First-principles data

With HSE, we obtain for a tungsten-on-hafnium substitution in hexagonal ScHfPt4In2 (space group P-6m2) (1 in 4) a DOS within ~0.4 eV of EF of 0.402 states/eV per atom. Calculations on rhombohedral Y8BTe4S3 (space group R-3m) with HSE12s yield a DOS within ~0.4 eV of EF of 0.280 states/eV per atom. With vdW-DF2, we obtain for a nitrogen-on-sulfur substitution (site 3 of 5) in trigonal NbW3S5Te3 (space group P3m1) (1 in 15) (remark: doubtful) a DOS within ~0.4 eV of EF of 0.385 states/eV per atom. With GGA-PBEsol, we obtain for Bi substituting for V (site 2 of 3) in Ba5V5O14 (space group P-3m1) (1 in 5) a DOS within ~0.4 eV of EF of 0.301 states/eV per atom, a spin polarization near the Fermi level of 50.58 %, a total spin magnetic moment of the cell of 1.014 μ_B and a largest on-site spin moment of 0.879 μ_B. Calculations on tetragonal Pt2PdCu3 (space group P4/mmm) with MN15-L yield a DOS within ~0.4 eV of EF of 0.839 states/eV per atom. With OFR2, we obtain for Nb6AlSn (space group Pm-3) a DOS within ~0.4 eV of EF of 1.166 states/eV per atom. Calculations on an aluminum-on-indium substitution in β-W-type Nb3In (1 in 8) with BEEF-vdW yield a DOS within ~0.4 eV of EF of 1.310 states/eV per atom. Calculations on a neutral native tin interstitial in rhombohedral SnGe6Si (space group R3m) (32-atom cell) with GGA-PBEsol yield a DOS within ~0.4 eV of EF of 0.173 states/eV per atom. Calculations on a neutral vacant indium site (4-fold site) in tetragonal Ba2AgIn3Sn4 (space group P-4m2) (30-atom cell) with HSE12s yield a DOS within ~0.4 eV of EF of 0.304 states/eV per atom. With GGA-PBEsol, we obtain for hexagonal TiCoSi (space group P-62m) a DOS within ~0.4 eV of EF of 0.708 states/eV per atom. With GFN1-xTB (tight binding), we obtain for a neutral germanium-on-silicon antisite (site 2 of 2) in monoclinic Ge5Si2C (space group Cm) (32-atom cell) a DOS within ~0.4 eV of EF of 0.103 states/eV per atom. Calculations on a silicon-on-indium substitution (6-fold site) in hexagonal Ni3AgIn2 (space group P-6m2) (1 in 12) with BEEF-vdW yield a DOS within ~0.4 eV of EF of 0.693 states/eV per atom. With GGA-PBEsol, we obtain for a manganese-on-cobalt substitution in trigonal CoNi2Cu2 (space group P-3m1) (1 in 7) a DOS within ~0.4 eV of EF of 0.927 states/eV per atom, a spin polarization near the Fermi level of -43.96 %, a total spin magnetic moment of the cell of 20.19 μ_B and a largest on-site spin moment of 2.834 μ_B. With GGA-PBEsol, we obtain for a palladium-on-copper substitution in tetragonal Hf3Co2Cu (space group P4/mmm) (1 in 4) a DOS within ~0.4 eV of EF of 0.909 states/eV per atom, a spin polarization near the Fermi level of -2.50 %, a total spin magnetic moment of the cell of 2.552 μ_B and a largest on-site spin moment of 0.443 μ_B. With MVS, we obtain for a neutral vacant titanium site (site 3 of 3) in monoclinic Zr2Ti3NbN6 (space group Pm) (24-atom cell) a DOS within ~0.4 eV of EF of 0.338 states/eV per atom. With r²SCAN+SOC, we obtain for orthorhombic TaVMo (space group Imma) a DOS within ~0.4 eV of EF of 0.524 states/eV per atom and an enthalpy of mixing ΔH_mix from the Fd-3m end members TaV2 and TaMo2 of -104.5 meV/atom. Calculations on a platinum-on-titanium substitution in NiAs-type titanium monosulphide (1 in 18) with r²SCAN+rVV10 yield a DOS within ~0.4 eV of EF of 0.641 states/eV per atom. With HSE, we obtain for a neutral La vacancy in MgLa2Si2 (space group P4/mbm) (30-atom cell) a DOS within ~0.4 eV of EF of 0.392 states/eV per atom. With BEEF-vdW, we obtain for a lead-on-indium substitution in cubic La7In (space group Fm-3m) (1 in 4) a DOS within ~0.4 eV of EF of 1.633 states/eV per atom. With HISS, we obtain for a tungsten-on-iridium substitution (site 1 of 2) in orthorhombic TaIr (space group Pmma) (16.7% W) a DOS within ~0.4 eV of EF of 0.490 states/eV per atom. Calculations on Pb substituting for Ag in LaAg2Al2 (space group I4/mmm) (1 in 10) with GGA-PBEsol yield a DOS within ~0.4 eV of EF of 0.544 states/eV per atom. Calculations on triclinic Ta3WMo8 (space group P1) with BEEF-vdW yield a DOS within ~0.4 eV of EF of 0.510 states/eV per atom. With v2-sregTM, we obtain for a neutral Zn vacancy (next to 1 Co, 1 Mg and 12 Zn) in MgCoZn11 (space group P-1) (26-atom cell) (remark: doubtful: a label or description may not fit the structure that was computed) a DOS within ~0.4 eV of EF of 0.336 states/eV per atom. With rMS-RPBEl, we obtain for orthorhombic MgNiIn (space group Pnma) a DOS within ~0.4 eV of EF of 0.481 states/eV per atom. With r²SCAN+SOC, we obtain for TiTaSn4 (space group I4/mcm) a DOS within ~0.4 eV of EF of 0.567 states/eV per atom. With GGA-PBEsol, we obtain for a gallium-on-cobalt substitution in C15 NbCo2 (space group Fd-3m) (1 in 16) a DOS within ~0.4 eV of EF of 1.442 states/eV per atom. Calculations on rhombohedral Mn3Cu3Se8 (space group R-3m) with r²SCAN yield a DOS within ~0.4 eV of EF of 0.442 states/eV per atom, a spin polarization near the Fermi level of 38.97 % and a largest on-site spin moment of 3.345 μ_B. Calculations on orthorhombic Sr2Pt4Ga3Bi (space group C222) with r²SCAN yield a DOS within ~0.4 eV of EF of 0.414 states/eV per atom. With r²SCAN, we obtain for orthorhombic Hf2ZrNi3Ga3 (space group Amm2) a DOS within ~0.4 eV of EF of 0.378 states/eV per atom and an enthalpy of mixing ΔH_mix from the P-62m end members HfNiGa and ZrNiGa of 0.589 meV/atom. Calculations on tetragonal TiAgZn6 (space group P4/mmm) with HSEsol yield a DOS within ~0.4 eV of EF of 0.273 states/eV per atom. Calculations on monoclinic MgSc4AgZn2 (space group C2/m) with r²SCAN yield a DOS within ~0.4 eV of EF of 0.772 states/eV per atom. Calculations on NiAu2In (space group P4/mmm) with HSE yield a DOS within ~0.4 eV of EF of 0.358 states/eV per atom.